Computed values

1. Al1 Rh3 (P4/mbm, no. 127), same cell size and shape as Pd3Al: HSE12s calculated Eg 0.0 eV
2. Ag1 F3 Li2 (Immm, no. 71): r²SCAN+SOC formation energy -2.4 eV atom⁻¹
3. Cd1 Mg1 O4 Zn2 (I-42m, no. 121): GGA-PBEsol (remark: without LO-TO splitting) top zone-centre optical mode 543 cm^-1
4. Cd1 Co3 O4 (R3m, no. 160): GGA-PBEsol (remark: not the ground state) D(E) averaged from about 0.2 eV below to about 0.2 eV above EF 0.873 states/eV per atom, spin polarization around the Fermi energy -60.72 %, largest local magnetic moment (spin contribution) 2.382 Bohr magnetons
5. Mg2 N4 Ta1 V1 (P2/m, no. 10), same cell size and shape as Mg2TiTaN4: GGA-PBEsol magnetic moment 0.2 μ_B/atom
6. La2 Mg2 Pd1 (I4/mmm, no. 139): PET-OMAD-S (machine-learned potential) (remark: without LO-TO splitting) top zone-centre optical mode 209 cm^-1
7. Al6 As1 P5 (P3m1, no. 156): PET-OMAD-S+D3(BJ) (machine-learned potential) Voigt–Reuss–Hill shear modulus 41.33 GPa, VRH-averaged elastic modulus E 106.7 GPa, elastic tensor component C11 148.5 GPa, elastic tensor component C12 57.65 GPa, elastic tensor component C13 47.92 GPa, elastic tensor component C33 158.5 GPa
8. S4 Se2 Sn3 (C2/m, no. 12): rVV10 formation energy -0.4 eV atom⁻¹
9. BeCdZn4S2TeSe3 (P1): r²SCAN volume 22 A^3/atom
10. Ca1 Cl4 Pb1 (P4/mmm, no. 123): r²SCAN formation energy -2.0 eV atom⁻¹
11. Br3 In2 Na1 (Immm, no. 71): BLYP formation energy -1.1 eV atom⁻¹
12. mercury difluoride (P3m1, no. 156): r²SCAN+rVV10 calculated Eg 1.1 eV
13. ditantalum silicide (I4/mcm, no. 140): vdW-DF3-opt2 (remark: without LO-TO splitting) top zone-centre optical mode 431 cm^-1
14. Al2B2P3Sb (R3m): GGA-PBEsol CBM effective mass 0.36 m_e
15. CaLaS2 (R-3m): GGA-PBEsol bulk modulus 73 GPa
16. Cu1 Ge2 La2 Pd1 (P-6m2, no. 187): r²SCAN D(E) averaged from about 0.2 eV below to about 0.2 eV above EF 0.488 states/eV per atom, free-carrier plasma energy averaged over all directions 2.926 eV, bare in-plane plasma frequency ωp,ab 3.541 eV, bare c-axis plasma frequency ωp,c 0.788 eV, orientation-averaged ρλ product 28.49 10⁻¹⁶ Ω m², basal-plane resistivity scaling figure of merit (ρ0λ) 19.55 10⁻¹⁶ Ω m²